Computed values

Cu2Te2S (C2/m) by DFT-PBEsol => bulk elastic modulus 70 GPa
W2IrRh (I4/mmm) by DFT-PBEsol => ρ(300 K) 7.5 μΩ-cm
CsKAgSb (P21/m) by r²SCAN+D3(BJ)+SOC => theoretical Eg (direct) 1.323 eV
Mg3ZnGe2O8 (Cm) by DFT (LDA) (remark: doubtful: it includes the strain energy of another functional's geometry) => formation enthalpy -2.44 eV atom⁻¹